DFT results

## SrNiAl2 [R3m], (11-20) slab, 4.2 Å thick film
vdW-DF3-opt1 results
remark: doubtful: it includes the strain energy of another functional's geometry
surface energy: 1.1 J/m2